Calculated properties

Formula; Symmetry; System; Method; Remark; Result
TaNbN; P4/nmm; (100) slab, 4.7 Å film; PBE; -; N(E) within ~0.2 eV of E_F 0.778 states/eV per atom
CoNiSi₄; C2/m; (100) slab, 6.2 Å film; MACE-MPA-0 (machine-learned potential); -; surface energy per unit area 1.31 J/m^2
ordered In₀.₂₅Al₀.₇₅N; P3m1; (112̄0) slab, 4.8 Å film; PBEsol; -; "avg. NN distance r_NN 1.865 Å; slab thickness between the outermost nuclei 3.672 Å; shortest interatomic distance 1.791 Å"
ordered GeSe₀.₇₅Te₀.₂₅; -; 2D form; WC; doubtful: the k-mesh, or the interpolation on it, may be too coarse; E_vac − E_VBM 4.27 eV